| crystal | case | method | remark | reverse activation barrier from the separately adsorbed products [eV] |
|---|---|---|---|---|
| MoOCl4(ads) → MoOCl3(ads) + Cl(ads) on Mo(110) at a Cl precoverage of 8.0 nm⁻² | 1.12 nm² cell | RPBE//rev-vdW-DF2 | the layer rearranges into a higher form than its reference, and a lower one may exist; only an estimate, as no saddle converged; the top lies below the separated reactants or products | -1.64 |
| Si2H6* → SiH3SiH2* + H* on Si-terminated PtSi(011) (b < a < c) with 6.3 Cl nm⁻² preadsorbed | 1.58 nm² cell | RPBE//rev-vdW-DF2 | the surface itself rearranges | 0.24 |